Calculated properties

PtIrPd2Ge2Si2 [Pm] | SCAN (remark: doubtful: it includes the strain energy of another functional's geometry) | energy of mixing from PtPd3Ge2Si2 and PtIr3Ge2Si2 in the Pm structure -15.61 meV/atom